Computed values

Formula; Case; Method; Remark; Result
CN on Si-terminated NiSi₂(111); -; rev-vdW-DF2; -; "shortest adsorbate-to-substrate C–Si bond distance 1.85 angstrom; internal C-N bond length of the adsorbate 1.17 angstrom"
CH2CHCH2 adsorbed on Si-terminated MnP-type RhSi(011) (axes b < a < c); -; rev-vdW-DF2; -; "shortest adsorbate-to-substrate C–Si bond distance 2.06 angstrom; internal C-H bond length of the adsorbate 1.10 angstrom; C–C bond distance in the adsorbate 1.43 angstrom"
CH₂CH adsorbed on C49 TiSi₂(021) with Si termination (a < c < b setting); -; rev-vdW-DF2; -; "shortest adsorbate-to-substrate C–Si bond distance 1.86 angstrom; shortest adsorbate-to-substrate C–Ti bond distance 2.42 angstrom; d_max(C-H) within the adsorbate 1.10 angstrom; C–C bond distance in the adsorbate 1.37 angstrom"
C2 adsorbed on Si-terminated HfSi(210) (axes b < c < a); -; rev-vdW-DF2; -; "shortest adsorbate-to-substrate C–Si bond distance 2.04 angstrom; shortest adsorbate-to-substrate C–Hf bond distance 2.18 angstrom; C–C bond distance in the adsorbate 1.33 angstrom"
adsorbed HCHO on the Mo–Si-terminated t-MoSi₂(110) surface (t = tetragonal); -; rev-vdW-DF2; -; "shortest adsorbate-to-substrate C–Si bond distance 1.94 angstrom; shortest adsorbate-to-substrate C–Mo bond distance 2.61 angstrom; shortest adsorbate-to-substrate H–Mo bond distance 2.14 angstrom; shortest adsorbate-to-substrate O–Si bond distance 1.78 angstrom; shortest adsorbate-to-substrate O–Mo bond distance 2.38 angstrom; d_max(C-H) within the adsorbate 1.15 angstrom"
Hacac adsorbed on Ni/Si-terminated NiSi(111); Hacac: acetylacetone (enol); rev-vdW-DF2; -; "shortest adsorbate-to-substrate C–Si bond distance 1.94 angstrom; shortest adsorbate-to-substrate O–Si bond distance 1.76 angstrom; shortest adsorbate-to-substrate O–Ni bond distance 2.10 angstrom; longest intra-adsorbate C-C bond length 1.55 angstrom; d_max(C-O) within the adsorbate 1.51 angstrom"
CH₃CHCHC on Si-terminated tetragonal WSi₂(112); -; rev-vdW-DF2; -; "shortest adsorbate-to-substrate C–Si bond distance 1.86 angstrom; shortest adsorbate-to-substrate C–W bond distance 2.29 angstrom; longest intra-adsorbate C-C bond length 1.52 angstrom; internal C-H bond length of the adsorbate 1.10 angstrom"
CH3CH2CH2C adsorbed on Si-terminated ZrSi2(021) (axes c < a < b); -; rev-vdW-DF2; -; "shortest adsorbate-to-substrate C–Si bond distance 1.89 angstrom; shortest adsorbate-to-substrate C–Zr bond distance 2.54 angstrom; longest intra-adsorbate C-C bond length 1.56 angstrom"
ring-C6 adsorbed on Si-terminated Mo3Si(110); ring-C6: a ring of bare carbon atoms; rev-vdW-DF2; -; "shortest adsorbate-to-substrate C–Si bond distance 1.87 angstrom; shortest adsorbate-to-substrate C–Mo bond distance 2.22 angstrom; longest intra-adsorbate C-C bond length 1.48 angstrom"
CH₃CHCHC on Si-terminated NbSi₂(10-12); -; rev-vdW-DF2; -; "shortest adsorbate-to-substrate C–Si bond distance 1.87 angstrom; shortest adsorbate-to-substrate C–Nb bond distance 2.39 angstrom; longest intra-adsorbate C-C bond length 1.52 angstrom; internal C-H bond length of the adsorbate 1.10 angstrom"
CH₂CHC on Co/Si-terminated CoSi(100); -; rev-vdW-DF2; -; "shortest adsorbate-to-substrate C–Si bond distance 1.84 angstrom; shortest adsorbate-to-substrate C–Co bond distance 2.12 angstrom; longest intra-adsorbate C-C bond length 1.47 angstrom; d_max(C-H) within the adsorbate 1.10 angstrom"
CH₃CCHCCH₃ on Co/Si-terminated CoSi₂(110); -; rev-vdW-DF2; -; "shortest adsorbate-to-substrate C–Si bond distance 1.88 angstrom; shortest adsorbate-to-substrate C–Co bond distance 2.10 angstrom; longest intra-adsorbate C-C bond length 1.51 angstrom"
CH₂CCH adsorbed on CsCl-type RuSi(110) with Ru/Si termination; -; rev-vdW-DF2; -; "shortest adsorbate-to-substrate C–Si bond distance 1.87 angstrom; shortest adsorbate-to-substrate C–Ru bond distance 2.20 angstrom; internal C-H bond length of the adsorbate 1.10 angstrom; longest intra-adsorbate C-C bond length 1.46 angstrom"
SiC on Si-terminated TaSi₂(10-12); -; rev-vdW-DF2; -; "shortest adsorbate-to-substrate C–Si bond distance 1.87 angstrom; shortest adsorbate-to-substrate C–Ta bond distance 2.28 angstrom; shortest silicon-silicon bond from adsorbate to surface 2.42 angstrom; shortest adsorbate-to-substrate Si–Ta bond distance 2.63 angstrom; internal C-Si bond length of the adsorbate 1.88 angstrom"
Si-terminated PtSi(011) with adsorbed cyclo[CCCHCHCH] (axes b < a < c); -; rev-vdW-DF2; -; "shortest adsorbate-to-substrate C–Si bond distance 1.83 angstrom; longest intra-adsorbate C-C bond length 1.52 angstrom; internal C-H bond length of the adsorbate 1.09 angstrom"
1,3-dimethylimidazol-2-ylidene adsorbed on Si(100)-(2×1), with one Cl on each dimer atom; molecular adsorption, coverage 0.85 nm⁻²; r2SCAN+rVV10; a bond of the surface opens; "shortest C(adsorbate)-Si(surface) bond length 1.91 angstrom; largest Δd(C-N) on adsorption -0.017 angstrom; largest Δd(C-H) on adsorption -0.010 angstrom"
cyclo[CH2CH2CH2CHCH] adsorbed on Si-terminated IrSi(011) (axes b < a < c); -; rev-vdW-DF2; -; "shortest adsorbate-to-substrate C–Si bond distance 1.94 angstrom; longest intra-adsorbate C-C bond length 1.59 angstrom"